Compound	Case	Method	Remark	Result
amorphous oxide with a metal composition of In:Ga:Zn = 2:3:1	O atom (bonded to 3 Ga at 1.86 to 1.94 Å), defect-free, quenched sample 4	r2SCAN	such values missed their lab check; a learned potential made the glass	¹⁷O quadrupolar coupling constant C_Q 6.28 MHz; EFG asymmetry parameter η 0.18
amorphous gallium-zinc oxide (5:1 Ga:Zn)	O atom (bonded to 2 Ga and 2 Zn at 1.84 to 2.10 Å), defect-free, quenched sample 3	HSE06 on r2SCAN geometries	such values missed their lab check; a learned potential made the glass; the sign means little, as η is near 1	¹⁷O quadrupolar coupling constant C_Q -3.55 MHz
amorphous gallium-zinc oxide (2:1 Ga:Zn)	O atom (bonded to 4 Ga at 1.82 to 2.24 Å), defect-free, quenched sample 5	HSE06 on r2SCAN geometries	such values missed their lab check; a learned potential made the glass	¹⁷O quadrupolar coupling constant C_Q 3.25 MHz
amorphous indium-gallium oxide (2:1 In:Ga)	O atom (bonded to 3 In and 1 Ga; 3.28 Å from the defect) at an O vacancy (charge 0; the missing O was bonded to 2 In and 1 Ga; nearest metals In at 1.7 Å, In at 1.9 Å, Ga at 2.0 Å, In at 3.6 Å and In at 3.8 Å)	LAK on r2SCAN geometries	such values missed their lab check; a learned potential made the glass	¹⁷O quadrupolar coupling constant C_Q -4.40 MHz